DFT results

pristine MgO(100) surface, reaction Mg(acnac)2* + 2 H* (on O) → Mg vacancy holding 2 H + Mg(acnac)2(g) (acnac = 4-iminopent-2-en-2-olate) at a top Mg atom (originally bonded to 5 O), 1.41 nm² supercell | HSE06-D3(BJ)//r2SCAN+rVV10 (remark: not checked against measurements) | etch product desorption energy: 3.33 eV
non-crystalline In–Ga–Zn oxide with [In]:[Ga]:[Zn] = 3:1:2, Zn atom (bonded to 4 O at 1.97 to 2.04 Å), undefected host, quenched structure no. 3 | r2SCAN (remark: such values missed their lab check; a learned potential made the glass) | electric quadrupole interaction constant C_Q(⁶⁷Zn): 13.4 MHz | EFG asymmetry parameter η: 0.47
gas-phase reaction BCl2(NEtMe) → BHCl2 + MeN=CHMe | ωB97M(2)//PBE0-D3(BJ) (remark: not checked against measurements) | heat of reaction at 298 K (ΔH, negative if exothermic): 212.9 kJ mol⁻¹
Al ad-cluster of 4 atoms on Ag(111), lowest-energy structure found, unreacted with the surface | PBEsol (remark: the same calculation in r2SCAN+rVV10 missed its lab check) | Eb/n relative to isolated adatoms (positive = attractive): 0.50 eV | energy cost of splitting off one atom as an isolated adatom: 0.80 eV | ΔE per atom relative to bulk metal: 0.41 eV | binding energy per atom relative to free atoms (positive = bound): 3.40 eV | reaction energy for dissociation into adsorbed fragments of 2 and 2 atoms: 1.00 eV
TiO2 in the rutile structure with Lu on 1 of the Ti sites and H on 1 of the interstitial sites in 8 formula units, energetically most favorable arrangement found, no external stress, P1 space group, axes of the rutile parent cell with a ≤ b, single-domain fixed-cell response at 0 K | LDA (remark: the same calculation in r2SCAN+rVV10 missed its lab check; undoped rutile TiO2 comes out much too soft) | effective dielectric constant along the c axis over a ±1 MV/cm field range: 81.1 | induced dipole moment per unit volume at 1 MV/cm along +c or −c, whichever is dielectrically stiffer: 7.02 μC cm⁻² | U_stored (1 MV/cm, E ∥ c, stiffer polarity): 3.48 J/cm³ | field-induced polarization at 1 MV/cm along c (softer field polarity): 7.16 μC cm⁻² | volumetric energy density stored on charging to 1 MV/cm along c with the softer bias polarity: 3.58 J/cm³
substitutional Zn on Mo sites at the (112)[1-10] symmetric tilt grain boundary of C11b-MoSi2, solute at the most compressed Mo site of the GB, 1 atom per 0.82 nm² | r2SCAN (remark: not checked against measurements; the solute relaxes over 1 Å off that site) | energy change on moving the solute from a substitutional site in bulk MoSi2 to the segregation site: -0.81 eV
low-density non-crystalline InGaZnO4 (mass density 5.53 g/cm³), In atom (neighbours O at 2.07, 2.09, 2.28, 2.37 and 2.37 Å; nearest metal Zn at 3.14 Å; 2.11 Å from the defect) with the most spin in its sphere at an O vacancy (charge +1; the missing O was bonded to 2 In and 1 Zn; nearest metals In at 2.1 Å, In at 2.1 Å, Zn at 2.7 Å, Zn at 3.6 Å and Zn at 3.7 Å) | LAK on r2SCAN geometries (remark: a learned potential made the glass; it may ionize in a larger cell; this form is never the stable one in HSE06) | local s spin magnetization inside the PAW sphere: 0.084 electrons | p spin population ρp inside the atom's PAW sphere: 0.047 electrons | atomic d spin population ρd within the PAW radius: 0.003 electrons
the gas-phase reaction BiH2(vinyl) → BiH3 + C2H2 | transition-state theory on PBE0-D3(BJ)//ωB97M-V (remark: not checked against measurements; a lower saddle may have been missed) | log10 of the high-pressure-limit unimolecular rate constant k∞ in s⁻¹ at 200 °C: -16.8 | log10 of the high-pressure-limit unimolecular rate constant k∞ in s⁻¹ at 300 °C: -11.4 | log10 of the high-pressure-limit unimolecular rate constant k∞ in s⁻¹ at 400 °C: -7.6
gas-phase dissociative ionization e⁻ + AlMe2(Me-amd) → AlMe2 + Me-amd⁺ (rearranged) + 2 e⁻, Me-amd: N,N'-dimethylacetamidinato | ωB97M-V//ωB97X-D3(BJ) (remark: not checked against measurements) | Eth (thermochemical, 0 K): 13.39 eV
MoO2I2 + SiCl2 → MoO2(SiCl2I)I (insertion, gas phase) | PW6B95-D3(BJ)//ωB97X-D3(BJ) (remark: the same calculation in ωB97M-V missed its lab check on activation energies; a lower saddle may exist) | relative enthalpy ΔH of the singlet TS in step 2 of 2 at 298 K (separated reactants as zero): -79.7 kJ mol⁻¹
niobium (Nb) (Im-3m), freestanding 0.47-nm-thick (110)-oriented thin film, 2 atomic layers thick, [001] transport direction, T = 300 K | r2SCAN (remark: not checked against measurements) | ballistic conductance normalised to width: 12.7 G₀/nm | Sharvin conductance per unit area: 2.10 ×10¹⁵ S/m² | (G_bal/A)/(G_bal/A)_bulk: 1.10 | ratio of electrical conductivity to that of the bulk for a common constant relaxation time: 1.10
loss of H⁻ from SeH(NCO) on gas-phase electron attachment to leave neutral Se(NCO) | r2SCAN-D4//ωB97X-D3(BJ) (remark: not checked against measurements) | Eth (thermochemical, 0 K): 2.25 eV
c-boron nitride, interstitial P, q = +3, without phonon-carrier scattering | HSE06 (partly with r2SCAN force constants) + T-matrix and Boltzmann transport (remark: the same calculation in r2SCAN missed its lab check on dopants that give free carriers; the defect's scattering is probably a little low; from a small supercell, whose images affect the defect strongly) | defect density threshold for 10% suppression of κph at T = 300 K: 2.9e+18 per cm³ | defect density threshold for 50% suppression of κph at T = 300 K: 4.3e+19 per cm³
Rh(CH3)(CO)2* + H* → Rh(CO)2* + CH4* step on the (111) surface of Rh | rev-vdW-DF2 (remark: this method missed its lab check) | activation barrier from reactants adsorbed at infinite separation: 0.97 eV
gas-phase reaction HN(CH3)2 + SiF(OSiH3)3 → HF + Si(OSiH3)3(N(CH3)2), second reactant: a molecular model of a fluoride; surface modeled: silica | PW6B95-D3(BJ)//ωB97X-D3(BJ) (remark: not checked against measurements) | heat of reaction ΔH at 298 K: 80.5 kJ mol⁻¹
the aqueous reaction HF + H6O9Si3 (SMILES O[Si]1(O)O[Si](O)(O)O[Si](O)(O)O1) → Si(OH)3(OSi(OH)2(OSiF(OH)2)), undissociated molecules at 1 mol/L in pure water, no explicit solvent | LC-ωPBE-D3(BJ)/SMD//B3LYP-D4 (remark: checked against only a few measurements; the continuum hydrates HF too weakly) | G(products) − G(reactants) at 25 °C: -12.3 kJ mol⁻¹
monoclinic zirconia, substitutional Cl on the O site paired with interstitial F, charge 0, on the O site with 3 Zr at 2.05 to 2.16 Å, atom: F with 3 Zr at 2.19 to 2.51 Å, 6 O at 2.30 to 2.80 Å and 1 Cl at 2.54 Å, part of the defect | r2SCAN | ground-state partial charge on fluorine from Bader analysis: -0.81 e
non-crystalline In–Ga–Zn oxide with [In]:[Ga]:[Zn] = 1:1:2, nearest metal to an H on metal at an O vacancy holding one H (charge -1; with two electrons trapped on metals) | r2SCAN ΔSCF (remark: not checked against measurements; a learned potential made the glass; most sites may ionize in a larger cell; some sites include a lasting rearrangement of the glass; most sites are probably less stable than at charge +1) | Ga 2p XPS BE shift variability between sites where the probed atom is Ga (1 SD, n = 5): 0.25 eV
decomposition of adsorbed Al(acac)(CH3CH(CH2)CH3)2 to adsorbed Al(acac)(CH3CH(CH2)CH3) and adsorbed CH3CH(CH2)CH3 on the Al/Rh-terminated (110) surface of RhAl, acac: acetylacetonate | harmonic transition-state theory on rev-vdW-DF2 (remark: this method missed its lab check on barriers; only an estimate, as no saddle converged) | log10 k_fwd (s⁻¹) at 200 °C: 8.4 | log10 k_fwd (s⁻¹) at 300 °C: 9.1 | log10 k_fwd (s⁻¹) at 400 °C: 9.5 | log10(k_rev/s⁻¹) at 300 °C, per site at unit coverages: 4.0 | reactive sticking coefficient at 300 °C (log10): 0.0
bilayer of WSSe (S-W-Se from the bottom) in AbA BaB stacking, stacking notation starts at the bottom, capitals mark anions | r2SCAN+rVV10 (remark: not checked against measurements) | zone-center VBM energy with the top-side vacuum level set to zero: -4.537 eV | layer-projected weight of the valence band maximum (VBM) on layer 1 from the bottom: 83 % | layer-projected weight of the valence band maximum (VBM) on layer 2 from the bottom: 17 % | EC(K) − E_vac,top: -3.466 eV | contribution of layer 1 from the bottom to the conduction band minimum: 0.00 % | contribution of layer 2 from the bottom to the conduction band minimum: 100 %
Si-Si scission by F⁻(aq) (Si model cluster: SiHF2-SiH3), 3 extra explicit H2O, [etchant] = 1 M, associative pathway | ωB97M-V/C-PCM//B3LYP-D4 (remark: this method missed its lab check) | ΔG‡ at 25 °C (maximum rise in G from the reactants or any prior minimum): 63.0 kJ mol⁻¹ | log10 of the pseudo-first-order Eyring rate constant per bond in s⁻¹ at 25 °C and 1 mol/L etchant: 1.8
In at the Cu(111)/Ta-terminated rock-salt TaN(111) coincidence interface, interfacial solute density of one atom per 0.72 nm², 13:9 surface cells in coincidence at 13.9°, TaN side strained by -2.3% and -2.3% | RPBE (remark: not checked against measurements; an idealized interface, with no sites tried inside the TaN; the partner has distorted) | lowest segregation energy, referenced to a substitutional site in bulk Cu (negative values favour segregation): -0.38 eV
gas-phase ion-pair formation e⁻ + TeHPh → TeH⁻ + Ph⁺ + e⁻ | B2GP-PLYP-D3(BJ)//ωB97X-D3(BJ) (remark: not checked against measurements) | Eth (thermochemical, 0 K): 8.95 eV
amorphous AlOF model, reaction Al(NMe2)2* + F* → Al vacancy + AlF(NMe2)2(g) at a top Al atom (originally bonded to 4 F and 2 O), surface: rebuilt, cell area: 1.39 nm² | rev-vdW-DF2//r2SCAN+rVV10 (remark: not checked against measurements; one site of one small amorphous model) | etch product desorption energy: 5.07 eV